DFT results

EtSH adsorbed on hydroxylated α-Al2O3(1-102), with 4.1 terminal OH and 4.1 bridging OH per nm², coverage 0.82 per nm², reacted: split into C2H5S (on Al) and H (on O), 1 S-H bond opened by RPBE-D3//r2SCAN+rVV10 (remark: not checked against measurements; other products may be lower) → reactive adsorption energy from the gas (negative if exothermic) -1.09 eV
EtOH adsorbed on β-Si3N4(0001) with 6.0 Cl and 6.0 NH per nm², coverage 0.67 per nm², reacted: split into C2H5O (on Si) and HCl (with Cl from the surface, unbound), 1 O-H bond opened by ωB97M-V//r2SCAN+rVV10 (remark: not checked against measurements; other products may be lower) → reactive adsorption energy from the gas (negative if exothermic) -0.63 eV
H$_2$O$_2$ on unpassivated, bare Ta(110), coverage 0.81 per nm², reacted: split into 2 × OH (on Ta), 1 O-O bond opened by r2SCAN+rVV10 (remark: this method missed its lab check) → reactive adsorption energy from the gas (negative if exothermic) -8.30 eV
SiH$_2$I$_2$ on pristine hexagonal wurtzite ZnO(10$\bar{1}$0), coverage 0.75 per nm², reacted: split into SiH2I (on O and Zn) and I (on Zn), 1 I-Si bond opened by rev-vdW-DF2//r2SCAN+rVV10 (remark: not checked against measurements; other products may be lower) → reactive adsorption energy from the gas (negative if exothermic) -2.93 eV
W(NtBu)2(NMe2)2 adsorbed on bare rutile TiO2(110), coverage 0.65 per nm², reacted: split into WC10H24N3 (on O and Ti) and C2H6N (on Ti), 1 W-N bond opened by r2SCAN+rVV10 (remark: not checked against measurements; depends on the slab's thickness; other products may be lower) → reactive adsorption energy from the gas (negative if exothermic) -2.78 eV
SiH$_2$Cl$_2$ on unpassivated, bare Nb(110), coverage 0.81 per nm², reacted: split into SiH (on Nb), H (on Nb) and 2 × Cl (on Nb), 1 Si-H and 2 Si-Cl bonds opened by rev-vdW-DF2 (remark: the same calculation in r2SCAN+rVV10 missed its lab check; other products may be lower) → reactive adsorption energy from the gas (negative if exothermic) -5.46 eV
SiH$_2$Cl$_2$/InAs(110) adsorption system with a bare substrate, coverage 0.64 per nm², reacted: split into SiH2Cl (on As) and Cl (on In), 1 Si-Cl bond opened by HSE06-D3//r2SCAN+rVV10 (remark: the same calculation in r2SCAN+rVV10 missed its lab check; other products may be lower) → reactive adsorption energy from the gas (negative if exothermic) -0.94 eV
NH2 adsorbed on bare Ge(111), with adatoms and rest atoms (2×2), coverage 0.60 per nm², reacted: its N on 2 Ge, inserted into a surface bond, and in the surface 1 Ge-Ge bond opened by rev-vdW-DF2//r2SCAN+rVV10 (remark: the same calculation in r2SCAN+rVV10 missed its lab check; other products may be lower) → reactive adsorption energy from the gas (negative if exothermic) -2.93 eV
adsorption structure of SOCl$_2$ on bare, non-hydroxylated m-HfO$_2$($\bar{1}$11), coverage 0.76 per nm², reacted: split into SOCl (on Hf and O) and Cl (on Hf), 1 S-Cl bond opened by ωB97M-V//r2SCAN+rVV10 (remark: not checked against measurements; other products may be lower) → reactive adsorption energy from the gas (negative if exothermic) -3.37 eV
acetylacetone (enol) adsorbed on bare Si(111), with adatoms and rest atoms (2×2), coverage 0.65 per nm², reacted: split into C5H7O2 (on Si) and H (on Si), 1 O-H bond opened by ωB97M-V//r2SCAN+rVV10 (remark: the same calculation in r2SCAN+rVV10 missed its lab check; other products may be lower) → reactive adsorption energy from the gas (negative if exothermic) -2.91 eV
XeF$_2$ on a GaN(0001) slab with NH$_2$ on three out of four top Ga atoms and NH$_3$ on the others, coverage 0.95 per nm², reacted: split into Xe (unbound) and 2 × F (unbound), 2 Xe-F bonds opened by HSE06-D3//r2SCAN+rVV10 (remark: not checked against measurements; the slab has an unscreened polarization field; other products may be lower) → reactive adsorption energy from the gas (negative if exothermic) -3.49 eV
GaEt3 adsorbed on bare Pd(111), coverage 0.95 per nm², reacted: split into GaC2H5 (on Pd) and 2 × C2H5 (on Pd), 2 Ga-C bonds opened by rev-vdW-DF2 (remark: the same calculation in r2SCAN+rVV10 missed its lab check; other products may be lower) → reactive adsorption energy from the gas (negative if exothermic) -3.16 eV